* Ti in P6₃/mmc, silver diffusing by the vacancy mechanism, substituting for Ti, as a complex with a vacant Ti site: r2SCAN meta-GGA magnetic moment of Ag at the transition state 0.05 Bohr magnetons, defect relaxation volume in the saddle-point configuration -5.5 Å³, nearest silver-titanium distance at the transition state 2.60 Å